Simulation summary

TaRuCoGa (P4̄2m) / HSE06 / electronic density of states near the Fermi level (within about 0.4 eV) 0.220 states/eV per atom / spin polarization near EF 69.96 % / largest local magnetic moment (spin contribution) 1.530 Bohr magnetons
Ni₂InSn₃ (Pn3̄m) / BEEF-vdW / electronic density of states near the Fermi level (within about 0.4 eV) 0.351 states/eV per atom
Fe₃MnNi₁₂ (P4/mmm) / HSE06 / electronic density of states near the Fermi level (within about 0.4 eV) 0.146 states/eV per atom / spin polarization near EF 21.01 % / largest local magnetic moment (spin contribution) 3.969 Bohr magnetons
ZrC₁₂ (Fm3̄m) / LDA / electronic density of states near the Fermi level (within about 0.4 eV) 0.453 states/eV per atom